Calculated properties

Within r²SCAN, Sr₂CaPt₇B₂ [R-3m, No. 166] is found to have a modulus of elasticity in shear of 65.3 GPa, a tensile modulus of 170 GPa, a Poisson coefficient of 0.30, a crystallographic density Dx of 13 g/cm3, a bulk modulus −V(∂P/∂V) of 144 GPa and an A^U of 0.37.

Within r²SCAN+U, Ba₃LaMn₂O₈ [Amm2, No. 38] is found to have a d ln μ/d ln V of the magnetic moment μ of 0.36 and a bulk modulus −V(∂P/∂V) of 121 GPa.

Within r²SCAN+rVV10, C₁₄H₁₁Br₂Cu₂N₅ [P-1, No. 2] is found to have an energy above the convex hull of 202 meV atom⁻¹, an energy of cohesion of 5.03 eV atom⁻¹ and a crystallographic density Dx of 2.44 g/cm3.

Within r²SCAN, MgMoO₄ [Cmcm, No. 63] is found to have a Pugh's ratio B/G of 1.48, a compressional wave velocity of 5.63 km s⁻¹, a transverse sound velocity of 3.36 km s⁻¹, an average sound velocity of 3.72 km s⁻¹, a ΘD of 469 K and a κ_min of 1.2 W m-1 K-1.

Within r²SCAN, CeNi₂P₂ [I4/mmm, No. 139] is found to have a largest sphere-integrated spin magnetisation of 0.70 μB.

KCN₅O₃ [P2/c, No. 13] was studied in r²SCAN, where its energy above the convex hull equals 656 meV atom⁻¹, its energy of cohesion equals 4.27 eV atom⁻¹ and its crystallographic density Dx equals 2.13 g/cm3.

Within r²SCAN+rVV10, Rb2NaNp3S8 [Pc] is found to have an EFG tensor eigenvalue Vzz for Na of 0.47 ×10²¹ V/m², an asymmetry parameter of the electric field gradient at Na of 0.16, an absolute value of the nuclear quadrupole coupling constant of sodium of 1.19 MHz and a highest nuclear quadrupole resonance frequency of sodium of 0.598 MHz.

Within r²SCAN+U+rVV10, CsNaFe2Br8 [P-1] is found to have a me* at 6° from a of 37 m_e.

Within r²SCAN, Ba₃GeO₅ [P4/ncc, No. 130] is found to have a rate of change of the band gap with pressure of 21.1 meV/GPa, a calculated ∂Eg/∂(ln V) of -1.28 eV, a calculated direct-gap volume deformation potential aV of -1.28 eV and a bulk modulus −V(∂P/∂V) of 60.9 GPa.

Y₂ZnIn₃ [Pmm2, No. 25] was studied in r²SCAN, where its imaginary part of the dielectric constant due to interband transitions at 3 eV equals 15 and its imaginary part of the dielectric constant due to interband transitions at 5 eV equals 6.7.

Within r²SCAN+rVV10, RaEuCl4 [P4/mmm] is found to have a splitting between the top valence band and the next same-spin band of 0.01 eV.

Ni₂RhPt₈ [C2/m, No. 12] was studied in r²SCAN, where its V/N equals 14.5 Å³ per atom.

CsCrV2O7 [P2/c] was studied in r²SCAN+U, where its m(Cr) equals 2.37 μB and its m(V) equals 0.07 μB.

BaBi₇Ti₆O₂₄ [P1, No. 1] was studied in r²SCAN, where its energy above the convex hull equals 20 meV atom⁻¹, its energy of cohesion equals 5.37 eV atom⁻¹, its crystallographic density Dx equals 7.57 g/cm3 and its ΔEf with SOC equals -2.277 eV atom⁻¹.

Within r²SCAN+rVV10, C₁₄H₃₄N₄O₄ [P-1, No. 2] is found to have a conduction-band effective mass of 2.70 m_e.

Within r²SCAN, Mg4RuPtGe2 [P-6m2] is found to have a V/N of 17.6 Å³ per atom.

Tl3Y2PuS6 [C2/m] was studied in HSE, where its calculated bandgap equals 2.31 eV.

Sn6P2Se3S [C2/m] was studied in r²SCAN+rVV10, where its incompressibility equals 64 GPa.

Ag₂ICl₄ [C2/m, No. 12] was studied in r²SCAN+rVV10, where its mean Ag Bader volume equals 18.5 Å³, its mean I Bader volume equals 37.6 Å³ and its mean Cl Bader volume equals 26.9 Å³.

Within r²SCAN+rVV10, Y₅CoBi₂ [Pnma, No. 62] is found to have a mean net atomic charge of Y from Bader analysis of 1.33 e, a mean net atomic charge of Co from Bader analysis of -2.71 e and a mean net atomic charge of Bi from Bader analysis of -1.98 e.

SrSn [Pnma, No. 62] was studied in r²SCAN, where its bare plasma frequency ωpl equals 2.06 eV, its root-mean-square Fermi velocity equals 4.36 ×10⁵ m/s, its bulk resistivity × electron mean free path equals 55.7 ×10⁻¹⁶ Ω m², its minimum plasma energy ħω_p equals 1.53 eV, its maximum plasma frequency equals 2.31 eV and its ρ × λ (best axis) equals 45.1 ×10⁻¹⁶ Ω m².

Y₂Ni₆Ga [C2/m, No. 12] was studied in r²SCAN, where its g(EF) equals 0.53 per eV per atom.

ZnInBrCl₂ [P2₁/m, No. 11] was studied in r²SCAN+rVV10, where its me* along b equals 0.79 m_e, its effective mass mn* for electrons 6° away from [10−1] equals 1.1 m_e and its electron effective mass along [101] equals 1.3 m_e.

Rb4KPu3O12 [Im-3m] was studied in r²SCAN, where its saturation magnetic polarisation Js equals 0.10 T.

Ti₂MoGe [P4/mmm, No. 123] was studied in r²SCAN, where its absolute value of the nuclear quadrupole coupling constant of molybdenum equals 3.84 MHz, its highest nuclear quadrupole resonance frequency of molybdenum equals 1.15 MHz, its EFG tensor eigenvalue Vzz for Ge equals 1.23 ×10²¹ V/m², its asymmetry parameter of the electric field gradient at Ge equals 0.00, its absolute value of the nuclear quadrupole coupling constant of germanium equals 5.82 MHz and its highest nuclear quadrupole resonance frequency of germanium equals 0.970 MHz.

Within r²SCAN, TlMnScS3 [Cmcm] is found to have a TN of 169 K, a T_ord (mean field) of 392 K, a Curie–Weiss temperature of -503 K, a magnon bandwidth of 48 meV, a maximum magnon velocity v_max of 28 km s⁻¹ and a slowest magnon speed of 0.70 km s⁻¹.

Ca₆In₂O [Fm-3m, No. 225] was studied in r²SCAN, where its 3d-projected local density of states at the Fermi level per eV per calcium atom equals 0.36, its 5s-projected local density of states at the Fermi level per eV per indium atom equals 0.010, its 5p-projected local density of states at the Fermi level per eV per indium atom equals 1.00 and its 2p-projected local density of states at the Fermi level per eV per oxygen atom equals 0.006.

HgZnF6 [P-1] was studied in r²SCAN, where its EFG tensor eigenvalue Vzz for Zn equals -7.81 ×10²¹ V/m², its asymmetry parameter of the electric field gradient at Zn equals 0.21, its absolute value of the nuclear quadrupole coupling constant of zinc equals 23.0 MHz and its highest nuclear quadrupole resonance frequency of zinc equals 6.85 MHz.

HoPd2Sn [Fm-3m] was studied in r²SCAN, where its mean Ho Bader volume equals 14.7 Å³, its mean Pd Bader volume equals 20.1 Å³ and its mean Sn Bader volume equals 20.7 Å³.

Mg₄Rh₂SnSi [P-6m2, No. 187] was studied in r²SCAN, where its EFG tensor eigenvalue Vzz for Sn equals 28.8 ×10²¹ V/m², its asymmetry parameter of the electric field gradient at Sn equals 0.00, its EFG tensor eigenvalue Vzz for Si equals 5.88 ×10²¹ V/m² and its asymmetry parameter of the electric field gradient at Si equals 0.00.

Within r²SCAN, La2MgPtO6 [R-3] is found to have a mean net atomic charge of La from Bader analysis of 2.15 e, a mean net atomic charge of Mg from Bader analysis of 1.76 e, a mean net atomic charge of Pt from Bader analysis of 1.56 e and a mean net atomic charge of O from Bader analysis of -1.27 e.

Within r²SCAN, Y₃BiRu₄O₁₄ [R-3m, No. 166] is found to have an EFG tensor eigenvalue Vzz for Y of -12.8 ×10²¹ V/m², an asymmetry parameter of the electric field gradient at Y of 0.06, an EFG tensor eigenvalue Vzz for Bi of -10.7 ×10²¹ V/m², an asymmetry parameter of the electric field gradient at Bi of 0.55, an absolute value of the nuclear quadrupole coupling constant of bismuth of 109 MHz and a highest nuclear quadrupole resonance frequency of bismuth of 17.7 MHz.